Task: estimate the transition-state theory on r2SCAN+rVV10 result for the reaction MoCp2H2 → C10H11Mo* + H* (by C-H scission; MoCp2H2 = bis(cyclopentadienyl)dihydridomolybdenum) at a full inhibitor layer of butanethiol (bound by BuSH → C4H9S* + ½ H2; 6.1 per nm²) on clean W(110) surface (A = 1.48 nm², P = 10 Pa) (remark: not checked against measurements; from a constrained structure, not a true saddle; with estimated vibrations).
Answer: Arrhenius activation energy of the reaction from the adsorbed state at 250 °C 5.72 eV, log10(A / s⁻¹) for the reaction from the adsorbed state at 250 °C 12.2, log10 of the surface reaction rate constant relative to the adsorbed state, k in s⁻¹, T = 250 °C -42.9 and log10 of the fraction of impinging molecules that react at 250 °C -57.6

Task: estimate the r2SCAN+rVV10 result for the reaction Hf(NMe2)4 → HfC8H24N4(H)* (in which the surface's O-H bond parts, with what it took from the surface in brackets; Hf(NMe2)4 = tetrakis(dimethylamido)hafnium) at a full inhibitor layer of dichlorodimethylsilane (bound by SiMe2Cl2 + H* → SiC2H6Cl* + HCl; 3.3 per nm²), less one molecule per cell, on amorphous HfO2 surface with an OH density of 6.7 nm⁻² (1.19 nm² supercell) (remark: one patch of a glass that a learned potential made).
Answer: reacting N···H separation at the transition state 1.30 angstrom and reacting O···H separation at the transition state 1.24 angstrom

Q: What does transition-state theory on HSE06-D3(BJ)//r2SCAN+rVV10 give for the reaction O-H* + Ru(acac)3 → O-Ru(acac)2* + Hacac (Ru(acac)3 = tris(acetylacetonato)ruthenium) at a full inhibitor layer of (dimethylamino)trimethylsilane (bound by SiMe3(NMe2) + H* → SiC3H9* + C2H7N; 0.7 per nm²) on methylated amorphous SiO2 with 2.8 × 10¹⁴ Si-CH3/cm² and 1.4 × 10¹⁴ OH/cm² (SiOCH model) (A = 1.45 nm², P = 10 Pa) (remark: not checked against measurements; an unconfirmed saddle; crowded by its periodic images; one patch of a glass that a learned potential made; the separated products may be too high; the slab may have a lower form; with estimated vibrations)?
A: The common logarithm of the net per-site reaction rate in s⁻¹ at 150 °C, competition from other reactions ignored is -12.4 and the common logarithm of the net per-site reaction rate in s⁻¹ at 250 °C, competition from other reactions ignored is -10.9.

Task: estimate the rev-vdW-DF2//r2SCAN+rVV10 result for the reaction O-H* + MoCl5 → O-MoCl4* + HCl at a full inhibitor layer of FC6H4NH2 (bound by FC6H4NH2 + OH* → C6H5NF* + H2O; 3.6 per nm²), less one molecule per cell, on amorphous Al2O3 surface with an OH density of 7.2 nm⁻² (1.11 nm² supercell) (remark: not checked against measurements; one patch of a glass that a learned potential made; other bonds change too; the slab has a lower form).
Answer: ΔE_rxn (separated reactants → adsorbed products) -0.66 eV and net reaction energy with reactants and products at infinite separation -0.69 eV

Task: estimate the r2SCAN+rVV10 result for the reaction HfCp(NMe2)3 → C11H22HfN3* + H* (by C-H scission; HfCp(NMe2)3 = (cyclopentadienyl)tris(dimethylamido)hafnium) on clean NiAl(110) (0.92 nm² supercell) (remark: this method missed its lab check on barriers; crowded by its periodic images).
Answer: ΔE‡ (from the adsorbed state) 1.24 eV

Task: estimate the rev-vdW-DF2//r2SCAN+rVV10 result for the reaction C4H9S* → C4H9* + S* at a full inhibitor layer of butanethiol (bound by BuSH → C4H9S* + ½ H2; 7.0 per nm²) on clean Rh(111) surface (0.99 nm² supercell) (remark: r2SCAN+rVV10 missed its lab check on layers' densities and losses; its electronic state is in doubt; r2SCAN+rVV10's magnetism here may be an artefact; the products may lie far above their lowest places).
Answer: reaction energy to the adsorbed products 1.29 eV

Task: estimate the r2SCAN+rVV10 result for the reaction Ru(tmm)(CO)3 → Ru(tmm)(CO)2* + CO* (Ru(tmm)(CO)3 = tricarbonyl(trimethylenemethane)ruthenium) at a full inhibitor layer of butanoic acid (bound by nPrCOOH → C4H7O2* + ½ H2; 5.6 per nm²) on bare TiN(100) (1.78 nm² cell) (remark: not checked against measurements; from a constrained structure, not a true saddle; its electronic state is in doubt).
Answer: ΔE‡ (from the adsorbed state) 4.70 eV

Task: estimate the transition-state theory on rev-vdW-DF2//r2SCAN+rVV10 result for the reaction Ru(PhEt)(Et-chd) → Ru(PhEt)* + Et-chd* (Ru(PhEt)(Et-chd) = (1-ethyl-1,4-cyclohexadiene)(ethylbenzene)ruthenium) at a full inhibitor layer of butanethiol (bound by BuSH → C4H9S* + ½ H2; 6.1 per nm²) on clean Cu(111) surface (A = 1.48 nm², P = 10 Pa) (remark: not checked against measurements; a structure isn't fully relaxed; a surface atom is drawn up, over an unknown barrier; from a constrained structure, not a true saddle; its electronic state is in doubt; the final products' energy is unknown; with estimated vibrations).
Answer: common logarithm of the net per-site reaction rate in s⁻¹ at 150 °C, competition from other reactions ignored -49.1, common logarithm of the net per-site reaction rate in s⁻¹ at 250 °C, competition from other reactions ignored -39.6 and common logarithm of the net per-site reaction rate in s⁻¹ at 350 °C, competition from other reactions ignored -33.1